Relaxed structures from a DFT study of interstitial O near the interface of HfO2 on Si(001)

They can include metastable forms and reference structures, such as a clean host or a free molecule. Learned potentials proposed many of the starting structures, and made any amorphous part.

A periodic cell (H4Hf39O91Si104, charge -2), relaxed in HSE06:
238
Lattice="10.8885 0 0 0 10.8885 0 -0.3885 -0.5417 31.6355" pbc="T T T"
O 6.587 9.715 0.092
O 1.39 9.447 0.163
O 1.215 4.225 0.329
Si 7.679 8.48 0.409
Si 0.165 10.513 0.383
Si 5.505 -0.008 0.546
Si 2.395 3.112 0.585
Si 5.863 5.009 0.742
Si 10.872 5.257 0.65
Si 2.447 8.32 0.704
Si 7.501 3.244 0.813
Si 1.213 1.364 1.694
Si 9.372 9.528 1.739
Si 4.002 4.143 1.942
Si 6.711 6.864 1.891
Si 3.981 9.617 1.884
Si 6.63 1.441 1.997
Si 9.335 4.116 1.98
Si 1.169 6.829 1.954
Si 8.084 0.035 3.185
Si 2.562 0.083 3.186
Si 10.74 2.667 3.178
Si 5.301 8.199 3.23
Si 10.667 8.206 3.231
Si 2.607 5.506 3.261
Si 8.057 5.556 3.32
Si 5.238 2.741 3.35
Si 1.215 4.085 4.538
Si 1.183 9.587 4.544
Si 9.395 1.371 4.599
Si 6.645 4.15 4.615
Si 3.927 6.873 4.622
Si 6.688 9.57 4.551
Si 3.877 1.38 4.653
Si 9.397 6.872 4.679
Si 5.299 0.013 5.931
Si 8.014 2.752 5.934
Si 10.769 5.453 5.939
Si 2.534 8.223 5.934
Si 10.731 0.022 5.961
Si 2.533 2.765 5.971
Si 5.273 5.494 5.976
Si 8 8.229 5.972
Si 1.178 1.402 7.314
Si 6.643 1.387 7.303
Si 3.906 4.12 7.33
Si 9.38 4.11 7.287
Si 1.209 6.83 7.317
Si 6.639 6.861 7.313
Si 3.919 9.556 7.288
Si 9.36 9.568 7.336
Si 2.561 0.041 8.627
Si 8.014 5.482 8.624
Si 7.988 0.03 8.693
Si 5.275 2.741 8.668
Si 10.708 2.753 8.67
Si 2.551 5.472 8.702
Si 5.255 8.193 8.664
Si 10.711 8.182 8.67
Si 3.892 1.375 10.023
Si 9.353 1.404 10.038
Si 6.66 4.131 9.98
Si 3.931 6.827 10.049
Si 9.347 6.811 10.03
Si 6.596 9.548 10.039
Si 1.207 9.571 9.977
Si 1.172 4.094 10.052
Si -0.139 0.037 11.349
Si 2.549 8.223 11.342
Si 5.224 0.018 11.403
Si 2.537 2.719 11.402
Si 7.994 2.795 11.366
Si 5.301 5.434 11.378
Si 10.694 5.456 11.408
Si 7.931 8.136 11.371
Si 9.325 9.551 12.598
Si 6.556 1.484 12.671
Si 3.925 4.082 12.725
Si 1.22 6.846 12.674
Si 1.18 1.371 12.8
Si 9.337 4.1 12.806
Si 6.607 6.769 12.813
Si 3.863 9.532 12.788
Si 7.972 0.098 13.848
Si 10.652 8.169 13.938
Si 2.601 5.488 14.016
Si 5.189 8.116 14.136
Si 2.535 0.008 14.198
Si 5.211 2.728 14.178
Si -0.106 2.811 14.16
Si 7.947 5.395 14.227
Si 6.659 9.602 15.165
Si 9.267 1.392 15.3
Si 1.454 4.071 15.444
Si 9.469 6.76 15.409
Si 1.104 9.425 15.385
Si 3.925 1.315 15.622
Si 3.882 6.729 15.593
Si 6.524 4.059 15.654
Si 8.106 8.346 16.414
Si 10.337 -0.265 16.512
Si 0.383 5.794 16.621
Si 1.952 7.615 16.61
Si 5.554 0.01 16.781
Si 7.681 2.336 16.775
Si 2.82 2.781 17.127
Si 4.99 5.199 17.148
O 9.155 9.517 17.133
O 6.666 1.128 17.285
O 7.005 7.72 17.392
O 1.243 2.444 17.489
O 3.853 4.079 17.611
O 10.65 0.311 18.016
H 8.396 2.867 17.96
H 2.169 8.033 18.012
O 0.018 5.342 18.138
O 5.062 9.998 18.099
O 5.6 5.859 18.535
O 3.234 1.923 18.615
Hf 5.991 7.936 19.107
Hf 1.213 1.411 19.229
Hf 9.333 10.168 19.238
O 7.768 8.953 19.508
O 1.792 10.251 19.454
O 3.911 7.894 19.623
O 6.03 3.215 19.715
O 8.648 6.049 19.741
O -0.208 2.715 19.838
Hf 3.742 10.004 19.79
O 8.171 0.81 19.866
Hf 10.196 4.702 19.853
O 10.28 8.599 20.001
Hf 4.127 3.018 20.201
O 2.648 4.43 20.45
Hf 6.879 4.861 20.485
O 4.587 0.892 20.578
O 8.582 3.694 20.613
O 5.529 9.454 20.739
O 10.538 0.215 20.774
O 6.631 7.061 20.838
Hf 6.537 0.409 20.989
O 2.2 1.92 21.008
Hf 8.613 7.644 21
Hf 3.364 6.435 21.085
O 4.928 4.998 21.2
Hf 9.303 1.941 21.314
Hf 0.882 9.438 21.33
O 0.451 5.093 21.425
O 1.574 7.489 21.494
O 2.831 10.071 21.695
O 7.753 9.911 22.002
O 7.33 1.861 22.111
Hf 1.739 3.597 22.19
O 4.2 2.772 22.345
O 9.181 6.093 22.325
O 4.364 7.498 22.367
O 10.166 8.377 22.392
O -0.171 2.713 22.563
O 6.981 4.723 22.56
Hf 3.521 0.794 22.735
Hf 5.81 8.71 22.736
O 3.042 5.269 22.902
Hf 0.217 6.54 22.889
O 5.535 0.067 22.968
Hf 5.096 4.385 23.302
O 7.649 7.921 23.271
O 9.169 0.794 23.397
Hf 9.099 9.647 23.51
O 0.444 10.2 23.464
O 2.041 1.922 23.551
O 0.869 4.903 24.023
Hf 7.871 5.95 23.964
Hf 0.211 1.394 24.125
Hf 7.117 1.427 24.121
O 1.588 7.574 24.275
O 3.149 10.299 24.311
O 5.747 5.997 24.429
O 6.214 3.072 24.599
O 9.935 6.618 24.747
O 5.234 8.655 24.703
Hf 2.618 5.88 24.876
O 3.727 4.172 25.075
O 8.579 4.412 25.153
Hf 1.534 9.444 25.194
O 4.34 1.38 25.324
O 6.6 -0.024 25.406
O 0.291 2.808 25.526
O 8.878 9.501 25.462
O 8.386 1.646 25.715
Hf 10.513 4.734 25.728
O 0.8 0.368 25.829
Hf 4.652 10.34 25.766
O 7.617 6.9 25.874
Hf 5.665 7.226 26.129
O 3.636 6.777 26.411
Hf 4.262 2.915 26.48
O 1.403 5.568 26.478
Hf 9.36 7.697 26.493
Hf 7.709 3.324 26.725
O 0.288 8.639 26.718
O 3.005 9.361 26.708
O 5.837 4.231 26.899
Hf 7.858 -0.139 27.044
O 6.082 9.066 27.094
O 9.733 3.383 27.305
Hf 0.382 1.784 27.358
O 2.401 2.717 27.4
O 9.888 5.959 27.459
O 6.846 1.698 27.671
O 9.738 0.434 27.783
O 4.36 0.346 27.863
Hf 2.226 6.586 28.034
O 8.796 8.865 28.072
O 6.001 6.737 28.184
O 1.333 0.168 28.553
Hf -0.22 9.703 28.629
Hf 2.989 9.85 28.618
O 7.773 4.291 28.691
O 3.58 5.287 28.713
O 4.659 2.952 28.791
Hf 5.782 4.862 28.864
O 1.592 8.371 28.922
O 6.939 -0.372 29.031
Hf 9.986 4.587 28.985
O 0.415 2.939 29.116
O 1.104 5.329 29.138
Hf 6.349 8.548 29.137
Hf 5.568 1.138 29.172
Hf 2.392 3.613 29.197
O 4.414 8.727 29.436
O 7.503 7.491 30.514
O 10.154 10.176 30.505
O 4.723 0.293 30.844
O 2.697 2.425 30.77
O 5.38 4.843 30.814
O 9.753 5.101 30.907
H 7.359 2.323 30.998
H 2.702 7.082 31.194

A periodic cell (H4Hf39O91Si104, charge +1, net moment 1 μB), relaxed in HSE06:
238
Lattice="10.8885 0 0 0 10.8885 0 -0.3885 -0.5417 31.6355" pbc="T T T"
O 6.501 9.594 0.012
O 1.33 9.37 0.194
O 1.173 4.152 0.323
Si 7.642 8.409 0.421
Si 0.155 10.493 0.405
Si 5.375 10.735 0.45
Si 2.392 3.087 0.569
Si 5.824 4.985 0.744
Si 10.854 5.203 0.655
Si 2.389 8.239 0.711
Si 7.436 3.199 0.775
Si 1.216 1.331 1.687
Si 9.325 9.505 1.715
Si 6.526 1.361 1.875
Si 3.963 4.127 1.942
Si 9.289 4.056 1.942
Si 6.68 6.817 1.909
Si 3.922 9.531 1.888
Si 1.122 6.767 1.973
Si 8.006 0.005 3.125
Si 10.71 2.625 3.147
Si 2.536 0.039 3.179
Si 5.266 8.149 3.234
Si 10.616 8.174 3.21
Si 5.202 2.684 3.297
Si 2.57 5.467 3.274
Si 8.033 5.497 3.305
Si 9.336 1.337 4.542
Si 1.166 4.044 4.519
Si 6.646 9.544 4.525
Si 1.139 9.551 4.516
Si 3.849 1.345 4.627
Si 6.607 4.094 4.575
Si 3.887 6.837 4.618
Si 9.359 6.837 4.656
Si 5.267 -0.015 5.914
Si 10.679 -0.007 5.92
Si 2.494 2.726 5.944
Si 7.981 2.718 5.906
Si 5.242 5.448 5.946
Si 10.735 5.426 5.922
Si 2.495 8.199 5.919
Si 7.961 8.2 5.944
Si 1.133 1.367 7.275
Si 6.608 1.365 7.272
Si 3.858 4.094 7.288
Si 9.338 4.088 7.253
Si 1.169 6.81 7.29
Si 6.598 6.832 7.275
Si 3.881 9.534 7.262
Si 9.319 9.545 7.299
Si 2.519 0.011 8.609
Si 5.225 2.72 8.63
Si 10.681 2.739 8.634
Si 7.976 5.464 8.598
Si 5.222 8.17 8.637
Si 10.676 8.169 8.646
Si 7.956 0.012 8.665
Si 2.522 5.457 8.676
Si 6.588 4.128 9.927
Si 3.847 1.363 9.985
Si 9.324 1.397 9.988
Si 1.143 4.086 10.01
Si 3.891 6.818 10.02
Si 9.309 6.804 9.991
Si 1.17 9.545 9.963
Si 6.561 9.535 10
Si 10.72 0.04 11.32
Si 7.936 2.791 11.287
Si 7.901 8.132 11.345
Si 2.518 8.2 11.349
Si 5.187 0.005 11.37
Si 2.505 2.715 11.378
Si 5.257 5.433 11.366
Si 10.673 5.459 11.369
Si 6.54 1.473 12.601
Si 9.313 9.541 12.553
Si 3.901 4.057 12.706
Si 9.252 4.128 12.692
Si 1.198 6.806 12.686
Si 1.147 1.379 12.768
Si 6.566 6.782 12.779
Si 3.83 9.541 12.768
Si 7.946 0.082 13.804
Si 10.659 8.204 13.922
Si 10.609 2.788 14.033
Si 5.257 2.739 14.132
Si 2.591 5.441 14.059
Si 5.153 8.122 14.127
Si 2.509 0.034 14.186
Si 7.942 5.431 14.174
Si 6.621 9.633 15.123
Si 9.199 1.378 15.274
Si 1.023 4.243 15.337
Si 9.388 6.868 15.355
Si 1.094 9.463 15.385
Si 4.004 1.297 15.544
Si 6.577 4.081 15.589
Si 3.862 6.742 15.603
Si 8.077 8.44 16.416
Si 10.333 -0.215 16.529
O 1.679 3.253 16.48
Si 1.935 7.664 16.629
Si 0.217 5.985 16.675
Si 5.561 -0.002 16.767
Si 7.659 2.343 16.78
Si 3.095 2.796 17.093
Si 5.124 5.262 17.092
O 9.166 9.568 17.154
O 6.63 1.146 17.289
O 6.995 7.742 17.347
O 4.046 4.062 17.511
O -0.217 0.437 17.995
H 8.378 2.871 17.96
H 2.163 8.089 18.027
O 5.013 9.95 18.003
O -0.044 5.422 18.16
O 2.765 2.145 18.542
O 5.694 5.86 18.493
Hf 5.993 7.979 19.086
Hf 9.309 10.216 19.28
Hf 1.083 1.377 19.505
O 7.757 9.011 19.45
O 3.907 7.869 19.595
O 1.722 10.268 19.554
O -0.219 2.829 19.776
O 6.017 3.213 19.799
Hf 3.711 9.974 19.766
O 8.166 0.864 19.892
Hf 10.172 4.834 19.946
O 8.651 6.147 19.851
O 4.53 0.966 20.173
Hf 4.099 3.1 20.273
O 10.171 8.726 20.268
O 2.569 4.459 20.512
Hf 6.879 4.941 20.476
O 8.58 3.764 20.669
O 5.5 9.54 20.681
O 10.552 0.364 20.767
O 6.588 7.087 20.755
Hf 6.411 0.547 20.902
O 2.134 1.877 21.141
O 4.873 5.041 21.131
Hf 3.359 6.539 21.149
Hf 8.467 7.81 21.163
Hf 9.244 1.993 21.386
O 0.409 5.239 21.523
Hf 0.887 9.536 21.497
O 1.545 7.605 21.593
O 2.966 10.023 21.673
O 7.593 9.915 21.931
O 7.324 1.869 22.174
O 4.173 2.8 22.3
Hf 1.7 3.75 22.289
O 9.177 6.3 22.417
O 4.427 7.576 22.366
O 6.958 4.882 22.527
O -0.179 2.776 22.567
O 5.307 0.32 22.744
Hf 3.275 0.826 22.761
O 10.163 8.681 22.789
Hf 5.703 8.981 22.847
O 3.061 5.366 22.949
Hf 0.192 6.717 23.004
O 7.471 7.937 23.246
O 1.068 -0.337 23.31
Hf 5.073 4.486 23.268
O 9.265 0.727 23.39
O 2.089 2.199 23.695
Hf 8.648 9.726 23.748
Hf 7.883 5.974 24.032
Hf 0.256 1.426 24.098
Hf 6.798 1.444 24.112
O 0.888 4.998 24.06
O 1.652 7.682 24.358
O 3.326 -0.312 24.514
O 6.086 3.226 24.459
O 5.783 5.971 24.53
O 6.75 10.309 24.538
O 9.966 6.618 24.842
O 5 8.543 24.79
Hf 2.642 5.947 24.953
O 3.721 4.208 25.106
O 8.586 4.396 25.225
Hf 1.688 9.537 25.281
O 0.28 2.812 25.549
O 5.129 1.31 25.577
O 8.967 9.579 25.709
O 0.769 0.363 25.816
O 8.037 1.482 25.763
Hf 10.549 4.754 25.773
O 7.69 7.025 25.853
Hf 4.82 10.246 25.914
Hf 5.715 7.204 26.141
Hf 4.402 2.958 26.436
O 1.441 5.609 26.547
O 3.683 6.791 26.494
Hf 9.459 7.727 26.583
Hf 7.814 3.26 26.835
O 0.4 8.652 26.77
O 3.097 9.446 26.804
O 5.951 4.159 26.926
O 6.259 9.148 27.069
Hf 8.052 -0.165 27.293
Hf 0.507 1.789 27.372
O 2.536 2.666 27.365
O 9.795 3.344 27.358
O 9.93 5.945 27.512
O 4.531 0.296 27.938
O 9.854 0.455 27.872
O 7.12 1.665 27.996
Hf 2.341 6.627 28.114
O 6.147 6.697 28.146
O 8.934 8.863 28.214
O 1.462 0.183 28.568
O 7.847 4.285 28.743
O 3.69 5.26 28.691
Hf -0.038 9.688 28.705
O 4.76 2.918 28.797
Hf 3.155 9.896 28.803
Hf 5.877 4.848 28.904
Hf 10.101 4.583 29.023
O 1.688 8.427 29.02
O 0.549 2.947 29.097
O 6.984 -0.464 29.184
Hf 2.519 3.599 29.174
O 1.218 5.333 29.188
Hf 6.413 8.464 29.182
Hf 5.678 1.131 29.272
O 4.445 8.464 29.294
O 7.508 7.381 30.542
O 10.217 10.231 30.523
O 4.475 -0.003 30.673
O 2.767 2.442 30.783
O 5.376 4.85 30.822
H 7.27 2.315 30.937
O 9.776 5.106 30.912
H 2.658 7.012 31.203

A periodic cell (H8Hf78O181Si208), relaxed in HSE06:
475
Lattice="10.8885 10.8885 0 -10.8885 10.8885 0 -0.3885 -0.5417 31.6355" pbc="T T T"
O 1.333 9.357 0.185
O 1.333 20.247 0.184
O 1.181 4.142 0.313
O 1.179 15.028 0.306
Si -3.244 8.396 0.411
Si 7.637 8.394 0.407
Si 0.163 10.484 0.408
Si -5.514 10.722 0.447
Si 5.37 10.72 0.449
Si 0.16 21.372 0.406
Si 2.397 3.074 0.568
Si 2.397 13.962 0.56
Si -0.025 5.19 0.666
Si 2.391 8.227 0.713
Si -5.061 15.86 0.734
Si 5.83 15.86 0.747
Si -0.028 16.077 0.655
Si 2.391 19.115 0.708
Si -3.452 14.074 0.766
Si 7.439 14.075 0.775
Si 1.225 1.316 1.688
Si -1.558 9.491 1.71
Si 9.326 9.489 1.704
Si 1.227 12.206 1.687
Si -1.59 4.038 1.945
Si 3.969 4.109 1.939
Si -4.198 6.803 1.906
Si 6.687 6.8 1.901
Si -6.961 9.513 1.885
Si 3.926 9.513 1.89
Si -4.358 12.233 1.869
Si 6.529 12.231 1.87
Si -1.593 14.926 1.935
Si 3.966 14.995 1.938
Si 1.132 6.753 1.979
Si 1.129 17.64 1.971
Si -2.876 10.879 3.126
Si 8.012 10.875 3.125
Si -0.171 13.499 3.149
Si -0.166 2.609 3.156
Si -5.613 8.134 3.236
Si 5.276 8.13 3.236
Si -0.265 8.161 3.214
Si -8.344 10.912 3.184
Si 2.543 10.913 3.186
Si -0.267 19.048 3.208
Si 2.581 5.449 3.281
Si -2.847 5.482 3.307
Si -5.678 13.557 3.297
Si 5.208 13.555 3.298
Si 2.577 16.338 3.275
Si -2.848 16.368 3.301
Si 1.185 4.024 4.533
Si -4.231 9.526 4.528
Si 1.15 9.533 4.524
Si 6.658 9.521 4.529
Si -1.54 12.205 4.547
Si 9.348 12.201 4.548
Si 1.178 14.913 4.525
Si 1.149 20.42 4.519
Si 3.903 6.816 4.629
Si -7.026 12.216 4.634
Si 3.861 12.214 4.636
Si -4.269 14.963 4.578
Si 6.617 14.963 4.578
Si 3.899 17.705 4.623
Si -1.516 6.817 4.663
Si -1.518 17.703 4.657
Si -0.139 5.407 5.928
Si -2.915 8.183 5.947
Si 2.508 8.179 5.923
Si 7.973 8.177 5.948
Si -5.607 10.856 5.919
Si -0.198 10.863 5.925
Si 5.281 10.851 5.919
Si 10.691 10.858 5.926
Si -2.894 13.589 5.908
Si 2.503 13.596 5.949
Si 7.993 13.586 5.907
Si -0.142 16.296 5.924
Si 5.254 16.316 5.949
Si 2.506 19.068 5.92
Si 2.513 2.706 5.958
Si 5.26 5.425 5.955
Si 1.149 1.34 7.286
Si -1.534 4.062 7.261
Si 3.889 4.067 7.31
Si -4.275 6.811 7.28
Si 1.191 6.785 7.301
Si 6.62 6.804 7.289
Si -6.992 9.512 7.267
Si -1.552 9.522 7.308
Si 3.899 9.509 7.272
Si 9.338 9.514 7.31
Si -4.261 12.232 7.282
Si 1.148 12.231 7.286
Si 6.626 12.228 7.279
Si -1.533 14.952 7.262
Si 3.874 14.959 7.297
Si 1.186 17.673 7.297
Si -0.194 2.711 8.64
Si -2.896 5.441 8.596
Si -0.194 8.146 8.647
Si 5.24 8.142 8.643
Si -5.65 8.15 8.639
Si -8.352 10.875 8.613
Si 2.535 10.875 8.612
Si -0.192 13.604 8.642
Si 5.241 13.584 8.629
Si -2.887 16.327 8.61
Si 2.544 5.432 8.681
Si -2.914 10.881 8.67
Si 7.974 10.872 8.666
Si -5.625 13.587 8.653
Si 2.538 16.324 8.678
Si -0.194 19.027 8.654
Si -4.281 4.101 9.929
Si -1.548 1.364 9.999
Si 1.161 4.058 10.018
Si -6.979 6.798 10.026
Si -1.56 6.779 9.993
Si 3.918 6.784 10.035
Si -9.697 9.515 9.974
Si -4.307 9.513 10.007
Si 1.192 9.514 9.973
Si 6.586 9.502 10.009
Si -7.018 12.224 9.994
Si 3.869 12.222 9.992
Si -1.543 12.259 10.004
Si 1.163 14.949 10.021
Si -4.245 14.983 9.967
Si -1.549 17.657 10.013
Si -0.151 0.004 11.325
Si -2.941 2.761 11.281
Si -2.965 8.108 11.339
Si 7.929 8.101 11.349
Si -0.15 10.897 11.321
Si -2.883 13.658 11.339
Si 2.524 2.688 11.377
Si -5.613 5.412 11.356
Si -0.201 5.43 11.366
Si 5.291 5.403 11.374
Si -8.346 8.174 11.357
Si 2.537 8.162 11.351
Si -5.678 10.876 11.372
Si 5.206 10.86 11.363
Si 2.525 13.577 11.375
Si -0.179 16.314 11.394
Si -1.557 9.513 12.562
Si 9.337 9.505 12.573
Si -4.32 12.337 12.615
Si 6.559 12.324 12.602
Si 3.924 4.028 12.709
Si -1.625 4.096 12.69
Si 1.208 6.776 12.694
Si 3.917 14.929 12.701
Si 1.232 17.67 12.709
Si 1.163 1.35 12.772
Si 6.61 6.742 12.795
Si -4.301 6.757 12.775
Si -7.032 9.519 12.776
Si 3.862 9.495 12.768
Si 1.177 12.228 12.771
Si -1.536 14.969 12.783
Si -2.92 10.948 13.797
Si 7.963 10.941 13.792
Si -0.22 8.17 13.924
Si -0.205 19.052 13.936
Si -0.265 2.76 14.032
Si 2.609 5.406 14.056
Si -5.699 8.106 14.123
Si 5.192 8.092 14.123
Si -5.61 13.61 14.132
Si 5.25 13.591 14.106
Si 2.632 16.308 14.079
Si -2.937 5.395 14.165
Si -8.362 10.896 14.189
Si 2.527 10.874 14.165
Si -0.139 13.63 14.15
Si -2.897 16.284 14.198
Si -4.239 9.611 15.134
Si 6.654 9.604 15.131
Si -1.671 1.34 15.273
Si 1.036 4.217 15.337
Si -1.666 12.234 15.279
Si -1.498 6.83 15.356
Si -9.773 9.435 15.399
Si 1.099 9.44 15.39
Si -1.423 17.683 15.396
Si -6.871 12.172 15.544
Si 3.947 12.201 15.534
Si 1.296 14.992 15.499
Si -4.317 4.036 15.567
Si -6.977 6.727 15.614
Si 3.88 6.718 15.594
Si -4.294 14.95 15.605
Si -2.816 8.385 16.413
Si 8.122 8.392 16.411
O 1.671 3.227 16.499
Si -0.577 10.62 16.526
Si 10.35 10.643 16.536
Si 1.95 7.638 16.616
Si 1.976 18.519 16.627
Si 0.23 5.963 16.661
Si 5.535 10.888 16.732
Si 7.658 13.196 16.749
Si 0.326 16.765 16.702
Si -5.316 10.871 16.759
Si -3.211 13.205 16.774
Si 2.899 13.855 16.87
Si 5.127 5.254 17.091
Si -7.784 13.673 17.085
Si 5.132 16.09 17.088
O -1.726 9.507 17.173
O 9.187 9.541 17.171
O 7.005 7.715 17.327
O -4.239 12.008 17.298
O 6.613 12.019 17.293
O -3.898 7.688 17.359
O 4.041 4.056 17.526
O 4.022 14.904 17.54
H -2.538 2.852 17.943
O -0.223 0.428 18.005
H 2.17 8.054 18.02
O -5.865 9.934 18.008
O 4.993 9.92 17.958
O -0.279 11.304 17.994
H -2.488 13.73 17.953
H 2.181 18.955 18.025
O -0.045 5.421 18.158
O 2.339 13.19 18.249
O -0.023 16.306 18.209
O -5.149 5.742 18.51
O 5.676 5.882 18.496
O -8.114 13.021 18.542
Hf 5.985 8.033 19.029
Hf -4.903 7.945 19.075
Hf -1.616 10.204 19.277
Hf 9.274 10.233 19.284
O 7.753 9.001 19.41
Hf 1.08 1.377 19.483
O -3.165 8.993 19.461
O 1.683 10.295 19.537
Hf 1.003 12.281 19.453
O -6.983 7.851 19.576
O 3.909 7.914 19.597
O -9.166 10.27 19.557
Hf -7.176 9.973 19.747
Hf 3.685 10.007 19.716
O -0.213 2.832 19.775
O -0.315 13.721 19.78
O -4.909 14.158 19.761
O -2.293 17.055 19.837
Hf -0.706 4.833 19.933
O -2.243 6.133 19.87
O -2.761 11.745 19.886
O 8.133 11.778 19.888
O 4.358 11.952 19.964
Hf -0.777 15.747 19.958
O 6.01 13.876 20.061
O -6.362 11.852 20.168
Hf -6.809 13.998 20.245
Hf 3.977 14.045 20.238
O -0.746 8.72 20.274
O -0.746 19.642 20.295
Hf -4.058 15.881 20.44
O 2.548 4.452 20.501
Hf -4.011 4.913 20.474
O 2.51 15.444 20.487
O -2.314 3.752 20.635
O 5.506 9.734 20.621
O -4.311 7.05 20.744
O 6.533 7.162 20.741
O -5.41 9.518 20.687
O -2.375 14.678 20.67
O -0.344 0.376 20.761
O -0.387 11.253 20.767
Hf 6.29 11.762 20.785
Hf -4.497 11.412 20.906
O 4.845 5.087 21.132
O -8.769 12.756 21.137
O 2.105 12.867 21.052
O 4.845 15.912 21.055
Hf 3.319 17.443 21.119
Hf 3.381 6.61 21.163
Hf -2.442 7.794 21.166
Hf -2.481 18.75 21.158
Hf -1.629 1.987 21.386
Hf -1.689 12.907 21.355
O 0.403 5.267 21.518
Hf -10.005 9.559 21.489
Hf 0.863 9.563 21.474
O 0.355 16.138 21.537
O 1.537 7.639 21.595
O 2.939 10.087 21.636
O 1.527 18.505 21.575
O -7.913 10.009 21.666
O -3.324 9.909 21.938
O 7.635 9.907 21.896
O -3.603 12.763 22.158
O 7.363 12.802 22.198
Hf 1.706 3.773 22.273
O 4.418 7.697 22.341
O -6.73 13.708 22.279
O 4.054 13.761 22.261
Hf 1.659 14.672 22.284
O -1.724 6.303 22.436
O -6.455 7.538 22.359
O -1.732 17.242 22.404
O -3.961 4.906 22.509
O -3.955 15.815 22.511
O -0.174 2.806 22.558
O -0.226 13.676 22.557
O -5.601 11.207 22.747
O 5.268 11.359 22.652
Hf -7.633 11.721 22.744
Hf 3.222 11.751 22.746
O -0.742 8.694 22.798
Hf -5.22 8.973 22.847
Hf 5.732 9.111 22.761
O -0.688 19.614 22.836
O 3.064 5.409 22.947
O 3.028 16.285 22.93
Hf 0.187 6.737 23.001
Hf 0.168 17.637 22.997
O -3.446 7.933 23.246
O 7.446 7.967 23.242
Hf 5.027 15.423 23.231
O -9.781 10.609 23.282
O 1.047 10.585 23.288
Hf -5.825 15.385 23.253
O -1.679 11.623 23.404
O 9.296 11.638 23.388
O 2.101 2.233 23.691
Hf -2.268 9.723 23.747
Hf 8.648 9.758 23.717
O 2.029 13.111 23.667
Hf -3.019 5.976 24.04
Hf -3.031 16.897 24.011
Hf 0.271 1.462 24.09
O 0.887 5.023 24.061
Hf -4.096 12.337 24.103
Hf 0.2 12.333 24.087
Hf 6.784 12.374 24.101
O 0.869 15.913 24.06
O 1.648 18.601 24.347
O 1.644 7.703 24.355
O 6.704 10.352 24.428
O -4.808 14.121 24.437
O 5.978 14.125 24.406
O -5.115 5.974 24.532
O 5.756 5.988 24.52
O -7.563 10.597 24.518
O 3.318 10.618 24.485
O -4.165 10.316 24.551
O -0.932 6.628 24.847
O -5.913 8.544 24.79
O 5.005 8.585 24.762
O -0.938 17.531 24.836
Hf 2.639 5.966 24.95
Hf 2.618 16.865 24.948
O 3.712 4.224 25.106
O 3.684 15.127 25.088
O -2.317 4.395 25.231
O -2.319 15.311 25.22
Hf -9.203 9.561 25.273
Hf 1.675 9.562 25.265
O 0.254 13.722 25.535
O 0.281 2.838 25.551
O -5.757 12.214 25.586
O 5.134 12.213 25.598
O -1.946 9.59 25.71
O 8.891 9.601 25.704
Hf -0.343 4.777 25.775
O -10.126 11.275 25.804
O 0.75 11.273 25.799
O -2.862 12.384 25.766
O 7.998 12.389 25.765
Hf -0.361 15.67 25.768
O -3.216 17.928 25.843
O -3.207 7.034 25.853
Hf -6.071 10.258 25.91
Hf 4.801 10.262 25.898
Hf -5.184 7.212 26.144
Hf 5.7 7.245 26.106
Hf -6.496 13.86 26.432
Hf 4.4 13.879 26.404
O -7.213 6.798 26.493
O 3.676 6.822 26.487
O 1.424 16.532 26.545
O 1.439 5.629 26.55
Hf -1.436 7.743 26.583
Hf -1.453 18.644 26.569
O 0.386 8.681 26.746
O 0.37 19.583 26.743
O -7.803 9.46 26.798
O 3.079 9.483 26.784
Hf -3.08 14.162 26.828
Hf -3.063 3.267 26.871
O -4.926 4.164 26.912
O -4.942 15.05 26.92
O -4.648 9.146 27.072
O 6.25 9.186 27.053
Hf -2.844 10.737 27.298
Hf 8.038 10.733 27.312
O 2.533 13.571 27.346
Hf 0.508 1.804 27.371
O 2.531 2.676 27.365
O -1.084 3.364 27.366
Hf 0.5 12.698 27.356
O -1.099 14.256 27.351
O -0.962 5.963 27.517
O -0.974 16.863 27.509
O -1.039 0.474 27.866
O -6.361 11.188 27.939
O 4.526 11.189 27.948
O -1.042 11.364 27.866
O -3.767 12.565 28.007
O 7.133 12.564 28.029
Hf 2.353 6.644 28.116
O -4.754 6.701 28.147
O 6.137 6.717 28.123
Hf 2.345 17.527 28.118
O -1.954 8.882 28.213
O 8.924 8.885 28.212
O -9.43 11.085 28.561
O 1.456 11.091 28.554
O 3.696 5.267 28.68
Hf -0.044 9.708 28.701
O -3.044 15.193 28.734
O 3.691 16.15 28.687
Hf -0.046 20.592 28.698
O -3.043 4.297 28.753
Hf -7.741 9.907 28.8
Hf 3.145 9.915 28.8
O -6.135 13.813 28.789
O 4.759 13.814 28.784
Hf -5.019 4.85 28.907
Hf -5.011 15.757 28.892
Hf -0.769 4.603 29.034
O -9.218 8.439 29
O 1.673 8.444 29.001
Hf -0.791 15.494 29.016
O 0.556 2.96 29.1
O 0.545 13.849 29.083
Hf 2.527 3.606 29.177
O 1.227 5.347 29.191
Hf -4.502 8.467 29.193
Hf 6.385 8.468 29.183
O -3.917 10.426 29.178
O 6.966 10.425 29.191
Hf 2.516 14.49 29.164
O 1.219 16.231 29.182
O -6.475 8.448 29.279
O 4.41 8.448 29.26
Hf -5.215 12.03 29.276
Hf 5.667 12.028 29.282
O -3.384 7.373 30.526
O 7.491 7.37 30.52
O -0.66 10.235 30.524
O 10.225 10.231 30.521
O -6.415 10.873 30.664
O 4.463 10.87 30.667
O -5.508 4.843 30.821
O -8.115 13.326 30.776
O 2.769 13.324 30.766
O -5.51 15.732 30.809
O -1.101 5.105 30.921
H -3.626 13.19 30.924
H 7.261 13.196 30.931
O -1.107 15.99 30.91
H 2.654 7.006 31.196
H 2.653 17.895 31.191
O -4.782 9.035 31.619
O 6.098 9.032 31.619
